At the HSE06@PBE level, a rhombohedral CdGeO3(11-20) slab (R-3c) (5.3 Å thick) shows an electron affinity of 4.7 eV.

According to SCAN, neutral Te on the Se site in a sheet of BiSbSeTe2 (35-atom supercell) has an electron affinity of 4.5 eV.

According to PBE, a (10-10) film of GaAs (about 10 Å thick, with N for the outermost As) has an electron affinity of 4.5 eV.

At the PBEsol level, a sheet of ZnGeCl6 shows an electron affinity of 5.3 eV.

At the HSE06@PBE level, a slab model of the (11-20) surface of CFO3RbSr (thickness ≈ 8 Å, S substituted for the outermost O) shows an electron affinity of 1.9 eV.

According to HSE06@PBE, a tetragonal ordered ZnSe0.5Te0.25S0.25(1 0 0) slab (I-42m) (5.7 Å thick) has an electron affinity of 3.3 eV.

At the LDA level, the (110) surface of InN (F-43m) (8.9 Å film) shows an electron affinity of 5.1 eV. When InN (P63mc) is measured, the electron affinity is 5.8 eV.

According to r²SCAN+D3(BJ), a two-dimensional structure of beta-GaTe (3-layer) has an electron affinity of 4.0 eV.

According to BLYP, a tetragonal yttrium scandium nitride YScN2(1 1 0) slab (P4/mmm) (21.3 Å thick) has an electron affinity of 2.9 eV.

According to PBEsol+D3(BJ), a monoclinic ordered Ga0.25Al0.75P0.25As0.75(0 1 0) slab (Cm) (8.0 Å thick) has an electron affinity of 4.2 eV.

According to PBEsol, a monoclinic HfO2(0 0 1) slab (P21/c) (7.8 Å thick) (remark: doubtful: the cells may differ in a second way, such as a distortion that only some of them made, so their differences needn't come from the stated change) has an electron affinity of 3.1 eV. When HfO2 (phase not stated) is measured, the electron affinity is 2.5 eV.

According to r²SCAN+D4, a tetragonal ordered Mg0.75Zn0.25O(1 1 0) slab (P4/mmm) (10.6 Å thick) has an electron affinity of 1.8 eV.

According to r²SCAN+D3(BJ), a monoclinic ordered Zr0.5Ti0.5O2(1 1 0) slab (C2/m) (7.4 Å thick) has an electron affinity of 3.7 eV.

At the LDA level, a two-dimensional structure of α-OSn (4-layer) shows an electron affinity of 4.2 eV. Experimentally, OSn (P4/nmm) has an electron affinity of 3.8 eV (printed film about 4 nm thick, UPS).

According to r²SCAN+D4, a (110) film of Na3Bi (about 13 Å thick) has an electron affinity of 3.4 eV.

According to r²SCAN, a two-dimensional structure of HSi3 has an electron affinity of 3.6 eV.

At the PBE level, the (11-20) surface of Ga2AlP3 (P3m1) (5.8 Å film) shows an electron affinity of 5.0 eV.

At the LDA level, a two-dimensional structure of ordered BiSbS1.5Te1.5 shows an electron affinity of 4.9 eV.

According to r²SCAN+rVV10, a cubic AlP(1 1 0) slab (7.8 Å thick) has an electron affinity of 4.3 eV.

According to PBEsol, a trigonal CdS2SeZn2(11-20) slab (P3m1) (7.9 Å thick) has an electron affinity of 4.0 eV.

According to PBEsol, a rhombohedral sodium bismuth fluoride NaBiF4(11-20) slab (R-3m) (6.2 Å thick) has an electron affinity of 2.7 eV.

According to HSE06@PBE, a two-dimensional structure of trigonal ordered GaSe0.5S0.5 (P-3m1) (layer count 1) (remark: doubtful) has an electron affinity of 3.6 eV.

At the r²SCAN+D4 level, a two-dimensional structure of monoclinic As2Se3 (C2/m) (2-layer) shows an electron affinity of 4.4 eV.

According to r²SCAN, a trigonal strontium zinc nitride SrZn2N2(11-20) slab (P-3m1) (3.6 Å thick) has an electron affinity of 2.5 eV.